DFT results

Calculations on C14H14BrNO4 (#4) with r2SCAN+rVV10 yield an electron effective mass for density of states calculations of 12 m_0, a CB effective density of states at 300 K of 1.1e+21 per cm³, an energy separation to the next conduction band of 0.00 eV, a mdh* of 22 m_0, an effective DOS Nv (T = 300 K) of 2.6e+21 per cm³ and a splitting of the top two valence bands of 0.00 eV.

With DFT (r2SCAN), we obtain for GdCuO2 (#166) an electron effective mass for density of states calculations of 2.3 m_0, a CB effective density of states at 300 K of 8.6e+19 per cm³, a ΔE to next CB (same spin) of 0.09 eV, an effective mass of a hole (m*h) of 3.5 m_0, a mdh* of 13 m_0 and an effective DOS Nv (T = 300 K) of 1.2e+21 per cm³.